Calculated properties

bare Cu(111) surface, F atom (bonded to 3 Cu of the surface; one of 3 alike) of reacted BrF3 (split into Br (on Cu) and 3 × F (on Cu)), coverage 1.14 per nm² | r2SCAN ΔSCF on r2SCAN+rVV10 geometries (remark: not checked against measurements; other products may be lower) | ΔEB(F 1s) + Φ(adsorbate-free surface), relative to the average over 3 F bonded to Br in gaseous BrF3 -4.70 eV | initial-state part of the F 1s shift (relative to F bonded to Br in gaseous BrF3, a mean over 3 such atoms, after adding the adsorbate-free surface's work function) -1.63 eV | final-state (screening) part of the F 1s shift (relative to F bonded to Br in gaseous BrF3, a mean over 3 such atoms, after adding the adsorbate-free surface's work function) -3.07 eV
indium zinc oxide (amorphous, 2 In per 1 Zn), O atom (bonded to 3 In at 2.03 to 2.18 Å), defect-free, quenched sample 5 | r2SCAN (remark: such values missed their lab check; a learned potential made the glass) | ¹⁷O C_Q 2.60 MHz | asymmetry parameter η of the electric field gradient tensor 0.69
bare InAs(110), etch step *AsH2 + *AsH → *As + AsH3(g) (AsH3 forming from AsH2 and a neighbouring AsH; once the site has reacted with 3 HBr), 1.57 nm² cell | HSE06-D3(BJ)//r2SCAN+rVV10 (remark: not checked against measurements; other bonds change too; the initial surface may have a lower form) | reaction energy to separated products at the most favorable site found 0.68 eV
amorphous In-Ga-Zn-O (In:Ga:Zn = 2:3:1), O atom (bonded to 3 Ga at 1.87 to 1.91 Å), defect-free, quenched sample 3 | HSE06 on r2SCAN geometries (remark: such values missed their lab check; a learned potential made the glass) | ¹⁷O C_Q 6.28 MHz